DFT results

compound & space group & theory & result \\
\hline
CdSeO₃ & Pnma & r2SCAN shifted to the HSE06 gap & refractive index at long wavelengths 1.97; electronic permittivity 3.88; refractive index at 589 nm 2.01; birefringence at long wavelengths 0.128; birefringence at 589 nm 0.136; Abbe number 33 \\
VP₄ & C2/c & DFT (r2SCAN) & mean spins with what they induce (V) 1.93 μB \\